DFT results

Calculations on a neutral Mn-site vacancy (VMn) in LaMnRuC2 (I-4m2) (25-atom cell) with DFT-PBEsol yield a density of states N(E) averaged over approximately E_F ± 0.4 eV of 0.560 states/eV per atom, a net magnetic moment of the simulation cell (spin only) of 0.001 Bohr magnetons, a highest spin magnetic moment among all atomic sites of 0.000 Bohr magnetons and a degree of spin polarisation around E_F of -9.17 %.